Simulation summary

G0W0@ωB97X-D3(BJ)//ωB97X-D3(BJ) gives gaseous GeHI2 (name: diiodogermyl radical) (remark: not checked against measurements) a binding energy of occupied level 7 counted down from the HOMO, degenerate levels counted once of 12.0 eV, a binding energy of occupied level 8 counted down from the HOMO, degenerate levels counted once of 12.3 eV, a binding energy of occupied level 9 counted down from the HOMO, degenerate levels counted once of 12.8 eV, a binding energy of occupied level 10 counted down from the HOMO, degenerate levels counted once of 16.8 eV, a binding energy of occupied level 11 counted down from the HOMO, degenerate levels counted once of 17.4 eV and a binding energy of occupied level 12 counted down from the HOMO, degenerate levels counted once of 21.2 eV.

HSE06 gives N on O's site next to Y on Hf's site in monoclinic HfO2 (space group P21/c) (charge +3, spin 1/2, on the O site with 3 Hf at a mean 2.08 Å, about C1 symmetry, nucleus: Hf with 7 O at 2.03 to 2.49 Å, 3.41 Å from the atom with the most spin) an atomic spin population (Voronoi partitioning) of 0.006 electrons, a p-orbital spin population in the atom's PAW sphere of 0.001 electrons and an integrated d spin density inside the atomic PAW sphere of 0.004 electrons.

r2SCAN+rVV10 on r2SCAN geometries gives an additional nickel atom in the amorphous Zr2Al2O7 matrix (charge +2, Fermi level at mid-gap, mean over cells' lowest sites) (remark: not checked against measurements; a learned potential made the glass) an incorporation energy with respect to bulk Ni of 0.67 eV and a solution energy (atomic Ni reference) of -4.18 eV.

ωB97M-V//ωB97X-D3(BJ) gives the protonolysis reaction BCl3(g) + (CH3)3CNH2(g) → BCl2NHC(CH3)3(g) + HCl(g) an Eckart transmission coefficient for the highest-energy transition state at 100 °C of 1.1, an Eckart transmission coefficient for the highest-energy transition state at 200 °C of 1.1, an Eckart transmission coefficient for the highest-energy transition state at 300 °C of 1 and an Eckart transmission coefficient for the highest-energy transition state at 400 °C of 1.

r2SCAN predicts that S_O-N_O in B4 zinc oxide (charge +2, C1 symmetry, local vibrational mode: the 2nd highest of 4, shared by the defect's S and N, in a phonon gap) (remark: its lab check passed, but had no case like this) has a ν_harm of 369 cm-1, a harmonic vibrational frequency with the defect's ¹⁴N replaced by ¹⁵N of 364 cm-1 and a vibrational frequency in the harmonic approximation with the defect's sulfur-32 replaced by sulfur-34 of 368 cm-1.

r2SCAN+rVV10 gives the band of the antisymmetric N-H stretch of weakly hydrogen-bonded NH2 bonded to Hf and Si (the higher in wavenumber of 2 such; one mode per cell) at the reacting site after the step N-HfCl2(NH2)* + NH3 → N-HfCl(NH2)2* + HCl (earlier: HfCl4 binds at N-H and loses Cl as HCl, then NH3 replaces the grafted group's Cl with NH2, releasing HCl) on β-Si3N4(0001) with 6.0 NH2 and 6.0 NH per nm² (1.5 nm² cell) (remark: the product may have lower forms) an average length of the stretching bonds of 1.011 Å, a longitudinal interatomic force constant (Cartesian IFC) of the bond of 41.9 eV/Å² and a d(H···N) of 2.42 Å.

PBEsol on r2SCAN geometries predicts that an extra Mg atom in amorphous Ta75Si25 (relaxed from the largest voids, mean over sites) (remark: the same calculation in r2SCAN missed its lab check; a learned potential made the glass; other atoms move most in some hops; single hops understate the barrier to diffusion) has a minimum single-hop barrier of 0.95 eV and an E_sol(TS) of the lowest-barrier hop, ref. bulk Mg of 3.40 eV.

r2SCAN+rVV10 gives non-polar orthorhombic (Pbcn) Hf0.5Zr0.5O2 with Y on 6.25% of the cation sites and Ta on 6.25% of the cation sites (clamped to the polar phase's (001) plane at 0% biaxial strain, in its own lowest orientation, one quasi-random Hf14Zr14Y2Ta2O64 cell) an effective coordination number of Ta of 5.7, an average first-shell bond length of Ta of 1.993 Å, an effective coordination number of O of 2.8 and an average first-shell bond length of O of 2.094 Å.